First-principles data

Calculations on a P_Se-Nb_W pair in 2H-WSe2 (2H polytype, at the measured lattice, charge 0, Cs symmetry, local vibrational mode: the highest of 3) with r²SCAN yield a fractional contribution of the defect's phosphorus atom to the kinetic energy of the mode of 0.83, a kinetic energy fraction of the mode localized on a Nb neighbor at 2.42 Å from the defect P of 0.10, a mode KE fraction on one W at 2.37 Å from defect P (higher of 2 values) of 0.03, a lesser of the fractional contributions to the mode kinetic energy from the 2 W neighbours 2.37 Å away from the P of the defect of 0.03 and an inclination to the c axis of the motion of the phosphorus atom in the defect of 77 deg.

With transition-state theory on rev-vdW-DF2//r²SCAN+rVV10, we obtain for the reaction Te (adatom) + Si (top layer) → Te (top layer) + Si (adatom) (an adatom's exchange into the top layer) on clean Si0.75Ge0.25(001)-2×1, strained to the lattice of Si (−1.0%) (2.36 nm² cell) (remark: not checked against measurements; a bare dimer is flat rather than buckled in some state; one random arrangement of the alloy; this method's largest rise lies between other states) a log10[k(400 °C)/s⁻¹], starting from an intermediate of 0.5, a log10[k(600 °C)/s⁻¹], starting from an intermediate of 3.3, a log10[k(800 °C)/s⁻¹], starting from an intermediate of 5.2 and a log10[k(1000 °C)/s⁻¹], starting from an intermediate of 6.4.